Computed values

With r2SCAN, we obtain for a Zn atom (bonded to 4 O at 1.92 to 2.10 Å) in amorphous InGaZnO4 of low density (4.75 g/cm³) (defect-free, quenched sample 1) (remark: such values missed their lab check; a learned potential made the glass) a nuclear quadrupole coupling constant C_Q of ⁶⁷Zn of 22.8 MHz and an asymmetry parameter η of the electric field gradient tensor of 0.24. Calculations on the gas-phase reaction Si2H6 + H2O → SiH2(SiH3)(OH) + H2 with ωB97M-V//PBE0-D3(BJ) in PySCF (remark: not checked against measurements; the barrier from the reactants' complex may be much higher) yield a single-step enthalpy barrier at 298 K from separated reactants of 149.6 kJ mol⁻¹. With ωB97M-V//PBE0-D3(BJ), we obtain for the gas-phase reaction Zr(NMe2)4(thf) → Zr(NMe2)4 + THF (thf: tetrahydrofuran) (remark: not checked against measurements) a bond dissociation enthalpy at 298 K of 57.2 kJ mol⁻¹, a free energy change ΔG for the reaction at 298 K, 1 bar of 2 kJ mol⁻¹, a free energy change ΔG for the reaction at 500 K, 1 bar of -36 kJ mol⁻¹ and a free energy change ΔG for the reaction at 700 K, 1 bar of -73 kJ mol⁻¹. Calculations on missing oxygen atom in amorphous In-Ga-Zn oxide with In, Ga and Zn in the atomic ratio 1:3:6 (N = 154 atoms, sample 3) with DD-PBE0 + transition-state theory with r2SCAN prefactors (remark: a learned potential made the glass; not checked against measurements; the highest saddle's energy is only estimated) yield a log10 diffusion coefficient (cm²/s) of the defect with charge +2 at T = 100 °C of -21.9, a log10 diffusion coefficient (cm²/s) of the defect with charge +2 at T = 200 °C of -17.5, a log10 diffusion coefficient (cm²/s) of the defect with charge +2 at T = 300 °C of -14.6 and a log10 diffusion coefficient (cm²/s) of the defect with charge +2 at T = 400 °C of -12.6.